Calculated properties

[LDA] trigonal Sn2As2Te5 (P-3m1, #164), P-3m1-type order, 14% pairs of dissimilar atoms: density of states within about 0.4 eV of the Fermi level = 0.257 states/eV per atom
[r²SCAN] Ti2Co3Al (P4/mmm), -2.25% biaxial strain in the (001) plane, other dimensions held: density of states within about 0.2 eV of the Fermi level = 0.390 states/eV per atom, spin polarisation near the Fermi level = 70.10 %, largest spin moment on one atom = 1.212 μB
[LDA] rhombohedral V3W3RhGa (R3, #146): density of states within about 0.2 eV of the Fermi level = 1.320 states/eV per atom
[LDA] Mg3Co4Ga (P4/mmm), on the lattice of Mg3Rh4Ga: density of states within about 0.2 eV of the Fermi level = 1.434 states/eV per atom, spin polarisation near the Fermi level = -58.22 %, largest spin moment on one atom = 0.765 μB